Computed values

amorphous HfO2 with 6.7 OH/nm², reaction [C4H9S]* + HfCpCl3 → Cl* + [C4H9S]Hf(C5H5)Cl2 (HfCpCl3 = trichloro(cyclopentadienyl)hafnium) at a full inhibitor layer of butanethiol (bound by BuSH + OH* → C4H9S* + H2O; 3.3 per nm²), less one molecule per cell,, 1.19 nm² cell by r²SCAN+rVV10 (remark: not checked against measurements; one patch of a glass that a learned potential made) => net reaction energy with reactants and products at infinite separation 0.57 eV
NH2-covered SiO2(101) in the α-cristobalite phase with an areal density of 4.9 NH2/nm², Mo(CO)6 adsorbed, 1.63 nm² cell by rev-vdW-DF2//r²SCAN+rVV10 (remark: not checked against measurements; the slab has a lower form; the surface is metastable, as it has a lower form) => adsorption energy for molecular (undissociated) adsorption, negative if favourable -0.38 eV